With r2SCAN, we obtain for Np2AsN2 (P-3m1) a permittivity at 633 nm (ε1) of 13 and a permittivity at 633 nm (ε2) of 16.

Calculations on potassium silver bromide (KAg3Br6) (Cmmm) with r2SCAN+rVV10 yield a permittivity at 633 nm (ε1) of 1.1 and a permittivity at 633 nm (ε2) of 2.3.

With r2SCAN, we obtain for intermetallic La7Ir5 (C2/m) a permittivity at 633 nm (ε1) of 9.0 and a permittivity at 633 nm (ε2) of 20.

With r2SCAN, we obtain for intermetallic Rh3CuAl4 (Pmmm) a permittivity at 633 nm (ε1) of -7.6 and a permittivity at 633 nm (ε2) of 15.